compound; space group; functional; remark; result
Fr₂MoCuI₆; Fm3̄m, #225; PBE0; "not the ground state; without LO-TO splitting"; top zone-centre optical mode 170 cm-1
Sr₅CaO₆; C2/m, #12; GGA-PBEsol; doubtful; m_e* 0.51 m₀
LiHSe; Ama2, #40; GGA-PBEsol; -; average volume per atom 17.7 Å³/atom
CdSbP; P3m1, #156; optB88-vdW; -; average volume per atom 25.0 Å³/atom